Crystal, Space group, System, Functional, Nearest S–Mo separation [angstrom]
Mo2C, "Pbcn, no. 60", "S at an interstitial site (S_i), other low-energy geometry: S_C with the ejected host C off-lattice, S–Mo coordination number 6, S offset 0.06 Å from the nearest ideal C site", r2SCAN, 2.25